DFT results

Calculations on an In atom (bonded to 5 O; 3.34 Å from the defect) at interstitial H (charge -1; as H on metal; nearest metals Ga at 1.6 Å, Zn at 1.7 Å, In at 3.3 Å, Ga at 3.4 Å and In at 3.4 Å) in InGaZnO₄ (amorphous, low density, 5.24 g/cm³) with HSE06 on r2SCAN geometries (remark: such values missed their lab check, which had only other elements; a learned potential made the glass; usually not the lowest form at this charge) yield a ¹¹⁵In C_Q of -54 MHz.

With r²SCAN, we obtain for an In atom (bonded to 6 O; 3.36 Å from the defect) at interstitial H (charge -1; as H on metal; nearest metals In at 1.8 Å, In at 2.1 Å, Zn at 2.3 Å, In at 3.2 Å and In at 3.3 Å) in a-InGaZnO (In:Ga:Zn = 5:1:3) (remark: such values missed their lab check, which had only other elements; a learned potential made the glass; usually not the lowest form at this charge; includes a lasting rearrangement of the glass) a ¹¹⁵In C_Q of 278 MHz and a quadrupolar asymmetry parameter η_Q of 0.29.